Q: What does r2SCAN+rVV10 give for Pd(100) on top of Ni<sub>3</sub>S<sub>2</sub>(10-11)?
A: The work of separation is 2.73 J/m^2, the minimum interfacial distance is 2.30 Å and the CPD is 0.44 eV.

Q: What does r2SCAN+rVV10 give for TcP<sub>3</sub>(100) on top of CdP<sub>2</sub>(100)?
A: The work of separation is 1.16 J/m^2, the minimum interfacial distance is 2.50 Å and the interfacial dipole energy is 0.68 eV.